Computed values

[GGA-PBE] InGa2Sb3 [Cm]: mean distance from the Sb site to its 4 nearest neighbours = 2.755 Å
[GGA-PBEsol] Ga2NSb [Cm]: mean distance from the Sb site to its 4 nearest neighbours = 2.634 Å